h-boron nitride [No. 194], defect pair of a missing N atom and the H interstitial (v_N–H_i), at the measured lattice, charge +1, spin 1/2, about Cs symmetry, nucleus: B with 1 H at 1.22 Å and 2 N at 1.42 Å, 2.77 Å from the atom with the most spin
functional: r2SCAN on HSE06 geometries
remark: this charge is never the stable one; in a test radical the isotropic part was over 25% off the all-electron value
a_iso(¹¹B): 88.3 MHz
A_dip(¹¹B) (A∥ = A_iso + 2A_dip): 9.58 MHz

quartz (silicon dioxide) [No. 154], defect pair of a B-for-Si substitution and the Cu interstitial (B_Si–Cu_i), charge +1, spin 1/2, about C1 symmetry, nucleus: B with 4 O at 1.39 to 1.59 Å and 1 Cu at 2.53 Å, part of the defect, 2.53 Å from the atom with the most spin
functional: DD-PBE0 on HSE06 geometries
a_iso(¹¹B): -2.00 MHz
A_dip(¹¹B) (A∥ = A_iso + 2A_dip): 1.40 MHz
¹¹B quadrupolar coupling constant C_Q: -1.75 MHz
Voronoi spin population of the atom: -0.002 electrons